1. rutile germanium oxide (space group P4_2/mnm, #136), Os substitutional on Ge, charge +1, spin 3/2, about D2h symmetry, nucleus: Ge with 6 O at 1.84 to 1.91 Å, 2.94 Å from the atom with the most spin, mean of 2 alike: HSE (remark: the ground state is unsure; the isotropic part lacks core polarization) germanium-73 hyperfine tensor eigenvalue closest to zero -10.4 MHz, ⁷³Ge principal hyperfine coupling constant of intermediate magnitude -10.4 MHz, principal component of A(⁷³Ge) with the largest absolute value -11.6 MHz